First-principles data

Within rVV10, Hf2PtSe8Sn in P3m1, trigonal is found to have a V/N of 25.2 Å³/atom.

Within rev-vdW-DF2, Bi2Ca2SSr2 in I4/mmm, tetragonal is found to have an enthalpy of formation of -1.32 eV/atom.

Within vdW-DF-cx, CrCo2In in I4/mmm is found to have a magnetic moment of 0.78 Bohr magnetons per atom. When CrCo2In (Fm-3m) is measured, the saturation moment per atom is 0.295 μB (at 4.2 or 5 K).

Within DFT-PBEsol, BaIrO6Pd in P312, trigonal (remark: without LO-TO splitting) is found to have a highest-frequency Γ mode without LO–TO splitting of 669 cm^-1.